Computed values

crystal & system & functional & remark & thermochemical threshold at 0 K [eV] \\
\hline
gas-phase dissociative electron attachment e⁻ + iPr-amd → (CH3)2CHNC(CH3)NC(CH3)2⁻ + H & parent molecule: the neutral radical of the N,N'-diisopropylacetamidinato ligand & ωB97M-V//ωB97X-D3(BJ) & not checked against measurements & 1.65 \\
H⁺ fragment ion production via e⁻ + RuH$_2$(CO) → RuH(CO) + H⁺ + 2e⁻ in the gas phase & - & r2SCAN-D4//ωB97X-D3(BJ) & not checked against measurements & 16.53 \\
H atom loss on electron ionization of gaseous HOCH$_2$CH$_2$OH leaving a rearranged HOCH$_2$CH$_2$O⁺ cation and 2 free electrons & parent molecule: ethylene glycol & r2SCAN-D4//ωB97X-D3(BJ) & - & 10.75 \\
the gas-phase dissociative ionization e⁻ + Ba(OH)2 → Ba(OH)⁺ + OH + 2 e⁻ & - & B2GP-PLYP-D3(BJ)//ωB97X-D3(BJ) & not checked against measurements & 8.97 \\
O⁺ fragment ion production via e⁻ + SOF$_4$ → SF$_4$ + O⁺ + 2e⁻ in the gas phase & - & r2SCAN-D4//ωB97X-D3(BJ) & not checked against measurements & 17.49 \\
the gas-phase ion-pair formation e⁻ + Ru(allyl)(CO)2 → Ru(allyl)(CO)⁻ + CO⁺ + e⁻ & - & PBE0-D3(BJ)//ωB97X-D3(BJ) & not checked against measurements; a ground state's spin is unsure & 15.22 \\
gas-phase dissociative ionization e⁻ + WCp(CO)(NO) → W(CO)(NO) + Cp⁺ + 2 e⁻ & - & ωB97M-V//ωB97X-D3(BJ) & not checked against measurements; the double hybrid and the other functionals disagree; a ground state's spin is unsure & 13.49 \\
dissociative attachment of an electron to an isolated AlH$_3$(py) molecule to give AlH$_2$(py) and an atomic hydrogen anion & py: pyridine & r2SCAN-D4//ωB97X-D3(BJ) & not checked against measurements & 2.50 \\
Cl-atom loss on electron ionization of gaseous IrHCl (products: IrH⁺ + Cl + 2 e⁻) & - & PBE0-D3(BJ)//ωB97X-D3(BJ) & not checked against measurements & 12.19 \\
gas-phase ion-pair formation e⁻ + Si(OMe)(OEt) → Si(OMe)⁺ + OEt⁻ + e⁻ & - & r2SCAN-D4//ωB97X-D3(BJ) & not checked against measurements & 9.37 \\
N⁺ fragment ion production via e⁻ + ICN → CI + N⁺ + 2e⁻ in the gas phase & parent molecule: cyanogen iodide & CCSD(T)//ωB97X-D3(BJ) & - & 22.66 \\
dissociative electron ionisation of isolated Lu(OH) (products: Lu, OH⁺, 2 e⁻) & - & ωB97M-V//ωB97X-D3(BJ) & not checked against measurements; an atom's spin-orbit lowering may be too small & 18.98 \\
gas-phase dissociative ionization e⁻ + MoO2(NEtMe) → MoO(NEtMe) + O⁺ + 2 e⁻ & - & ωB97M-V//ωB97X-D3(BJ) & not checked against measurements & 20.27 \\
the gas-phase dissociative ionization e⁻ + GeH2Me2 → GeHMe2 + H⁺ + 2 e⁻ & - & r2SCAN-D4//ωB97X-D3(BJ) & not checked against measurements & 17.10 \\
the gas-phase dissociative electron attachment e⁻ + Al(tBu) → Al⁻ + tBu & - & ωB97M-V//ωB97X-D3(BJ) & not checked against measurements & 2.19 \\
the gas-phase dissociative electron attachment e⁻ + HfCl3(acac) → HfCl2(acac) + Cl⁻ & acac: acetylacetonato & PBE0-D3(BJ)//ωB97X-D3(BJ) & not checked against measurements & 0.69 \\
gas-phase dissociative ionization e⁻ + GeCl3(NEtMe) → GeCl2(NEtMe) + Cl⁺ + 2 e⁻ & - & B2GP-PLYP-D3(BJ)//ωB97X-D3(BJ) & not checked against measurements & 16.64 \\
gas-phase dissociative electron attachment e⁻ + ZrMeCl → ZrMe + Cl⁻ & - & PBE0-D3(BJ)//ωB97X-D3(BJ) & not checked against measurements; a ground state's spin is unsure & 1.78 \\
gas-phase dissociative electron attachment e⁻ + HfCp2Cl2 → HfCpCl2 + Cp⁻ & - & ωB97M-V//ωB97X-D3(BJ) & not checked against measurements & 2.23 \\
gas-phase dissociative ionization e⁻ + SiH3(dmae) → SiH2(dmae) + H⁺ + 2 e⁻ & dmae: 2-dimethylaminoethoxo & ωB97M-V//ωB97X-D3(BJ) & not checked against measurements & 17.32 \\
the gas-phase ion-pair formation e⁻ + SnCl2(NH3) → SnCl2⁻ + NH3⁺ + e⁻ & - & PBE0-D3(BJ)//ωB97X-D3(BJ) & not checked against measurements & 9.32 \\
gas-phase dissociative electron attachment e⁻ + ZrCl3(Me-amd) → ZrCl3 + Me-amd⁻ & Me-amd: N,N'-dimethylacetamidinato & ωB97M-V//ωB97X-D3(BJ) & not checked against measurements & 3.04 \\
the gas-phase dissociative ionization e⁻ + SiF2(OMe) → SiF(OMe)⁺ + F + 2 e⁻ & - & CCSD(T)//ωB97X-D3(BJ) & not checked against measurements & 14.02 \\
F-atom loss on electron ionization of gaseous C$_2$H$_3$F (products: C$_2$H$_3$⁺ + F + 2 e⁻) & parent molecule: fluoroethylene & ωB97M-V//ωB97X-D3(BJ) & - & 13.81 \\